Simulation summary

With DFT-HSE06, we obtain for the point defect Re_Hf in monoclinic hafnia (P2_1/c) (spin magnetic moments of 1 and 2 μB in charge states +2 and +1, respectively) (remark: the host also self-traps holes; from an extrapolated curve; such barriers missed their lab check, and real ones can be far lower) a hole capture barrier E_b (classical, CCD, initial charge state q = +1) of 0.25 eV.